clean CoSi2(111) surface with Si–Co–Si trilayer termination, N atom (bonded to 2 H and N) of intact adsorbed N2H4, adsorbate coverage of 0.91 per nm² by PBEsol ΔSCF on r2SCAN+rVV10 geometries (remark: not checked against measurements) -> core-level N 1s binding-energy shift (relative to N bonded to 2 H and N in gaseous N2H4, after adding the adsorbate-free surface's work function) -1.00 eV
the gas-phase reaction Mo(iPr-amd)3 + H2 → MoH(iPr-amd)2 + HiPr-amd, iPr-amd: N,N'-diisopropylacetamidinato by transition-state theory on PBE0-D3(BJ) (remark: not checked against measurements; the saddle lies below the separated products; oxidative addition wasn't searched) -> log10 of the rate per molecule in s⁻¹ under 100 Pa of the co-reactant (200 °C) -7.6, log10 of the rate per molecule in s⁻¹ under 100 Pa of the co-reactant (300 °C) -5.6, log10 of the rate per molecule in s⁻¹ under 100 Pa of the co-reactant (400 °C) -4.2
non-crystalline HfO2 with 6.7 surface OH groups per square nanometer, reaction O-H* + HfCl4 → O-HfCl3* + HCl at a full inhibitor layer of ethanol (bound by EtOH + OH* → C2H5O* + H2O; 5.9 per nm²), 1.19 nm² supercell, gas pressure 10 Pa by transition-state theory on r2SCAN+rVV10 (remark: not checked against measurements; one patch of a glass that a learned potential made; with estimated vibrations) -> log10 of the prefactor of the reaction from the adsorbed state in s⁻¹ (250 °C) 11.4, log10 of the rate constant of the reaction from the adsorbed state in s⁻¹ (250 °C) -0.4
fluorinated α-Al2O3(0001), with 15.3 bridging F per nm², etch step *AlF3 + *O + HF(g) + HF(g) → *AlF3-F + *O-H + HF(g) (HF splitting its H-F bond over AlF3 and O, with a second HF as the proton's relay), 1.37 nm² slab cell by rev-vdW-DF2//r2SCAN+rVV10 (remark: not checked against measurements; a surface atom is also pulled from its site) -> reaction energy (from the separated reactants to the separated products) 0.21 eV, reaction energy (from the separated reactants to the adsorbed products, before desorption) -0.04 eV, desorption energy of the gaseous product 0.25 eV
tetragonal GeSi3 (#115), magnesium at the germanium position, ordered alloy, chemical potentials referenced to the elemental phases by r2SCAN with HSE06 band edges (remark: not checked against measurements) -> formation energy with Fermi level in mid gap 2.64 eV, most stable charge with Fermi level in mid gap -1 e
indium gallium oxide (amorphous, 1 In per 1 Ga), Ga atom (bonded to 4 O; 3.99 Å from the defect) at interstitial H (charge +1; as a hydroxyl; nearest metals Ga at 2.4 Å, In at 2.6 Å, Ga at 2.9 Å, In at 3.0 Å and In at 3.2 Å) by LAK on r2SCAN geometries (remark: such values missed their lab check; a learned potential made the glass) -> quadrupole coupling C_Q of ⁷¹Ga -18.8 MHz
β-Ga2O3 (#12), carbon at the oxygen position, O site, CN = 3 (Ga), d_avg = 1.91 Å, M = 0 μB (q = +4), 1 μB (q = +3), metastable at q = +4 by HISS + one-dimensional multiphonon theory with HSE06 coupling (remark: it has rearranged away from the named sites; one charge is never the lowest (negative U); an unsure charge correction; from an extrapolated curve; near or past the s-wave limit, so it only shows fast capture; such values missed their lab check badly, and real capture can be far faster) -> direct multiphonon capture cross-section at 300 K (electron capture at charge +4) 1.6e-14 cm²
neutral Pd atom interacting with a neutral Sb atom in vacuum, lowest-energy spin-unrestricted solution found by scalar-relativistic r2SCAN -> expectation value of S² (0.8 Å apart) 0.75, expectation value of S² (0.9 Å apart) 0.76, expectation value of S² (1 Å apart) 0.76, expectation value of S² (1.1 Å apart) 0.76, expectation value of S² (1.2 Å apart) 3.76, expectation value of S² (1.3 Å apart) 3.76